{"compound": "orthorhombic yttrium manganese germanide YMnGe2", "space_group": "Cmcm, #63", "method": "PBEsol", "remark": "not the ground state; without LO-TO splitting", "top zone-centre optical mode [cm-1]": 332}
{"compound": "tetragonal Ta-Pd-Ni compound TaPdNi2", "space_group": "P4/mmm, #123", "method": "PBEsol", "remark": "without LO-TO splitting", "top zone-centre optical mode [cm-1]": 247}
{"compound": "tetragonal Nb-Pt-Zn compound NbPt5Zn2", "space_group": "I4/mmm, #139", "method": "PET-OMAD-S (machine-learned potential)", "remark": "without LO-TO splitting", "top zone-centre optical mode [cm-1]": 218}
{"compound": "L12 Ni3Au", "method": "MACE-MPA-0 (machine-learned potential)", "remark": "without LO-TO splitting", "top zone-centre optical mode [cm-1]": 225}
{"compound": "orthorhombic Y4SiGeTe2", "space_group": "Cmmm, #65", "method": "PET-OMat-S (machine-learned potential)", "remark": "without LO-TO splitting", "top zone-centre optical mode [cm-1]": 231}
{"compound": "hexagonal rubidium potassium sodium antimonide RbKNaSb", "space_group": "P63mc, #186", "method": "PBEsol", "remark": "without LO-TO splitting", "top zone-centre optical mode [cm-1]": 150}
{"compound": "Cs4Au2BiP", "space_group": "Amm2", "method": "PET-OMat-S (machine-learned potential)", "remark": "without LO-TO splitting", "top zone-centre optical mode [cm-1]": 291}
{"compound": "monoclinic C2As2F12N2Te4", "space_group": "P21/c, #14", "method": "r2SCAN+D3(BJ)", "remark": "without LO-TO splitting", "top zone-centre optical mode [cm-1]": 2388}
{"compound": "orthorhombic C8H10", "space_group": "Pbca, #61", "system": "-3% biaxial strain in the (100) plane", "method": "rVV10", "remark": "without LO-TO splitting", "top zone-centre optical mode [cm-1]": 3338}
{"compound": "In2B2NAs3", "space_group": "Amm2", "method": "HSE06", "remark": "doubtful: it relaxed to a cell whose proportions differ from the given one's by over 8%; without LO-TO splitting", "top zone-centre optical mode [cm-1]": 1110}
{"compound": "trigonal cesium thallium cadmium antimonide CsTlCd2Sb2", "space_group": "P-3m1, #164", "method": "PBEsol", "remark": "without LO-TO splitting", "top zone-centre optical mode [cm-1]": 129}
{"compound": "trigonal strontium indium vanadium fluoride SrInVF6", "space_group": "P312, #149", "method": "SevenNet-l3i5 (machine-learned potential)", "remark": "without LO-TO splitting", "top zone-centre optical mode [cm-1]": 465}